[r2SCAN on HSE06 geometries] diamond cubic Si (space group Fd-3m), Ge on Si's site next to interstitial Fe, charge +1, spin 3/2, about Cs symmetry: net unpaired spin on all iron atoms combined = 2.58 electrons, net unpaired spin on all germanium atoms combined = -0.02 electrons, net unpaired spin on all silicon atoms combined = 0.44 electrons